At the DFT-r2SCAN level, Ta$_3$AlC$_2$ MAX phase shows a formation energy of -0.65 eV per atom. According to DFT-r2SCAN, Ni$_7$Zn (space group Fm$\bar{3}$m) has a volume of 10.8 Å³ per atom.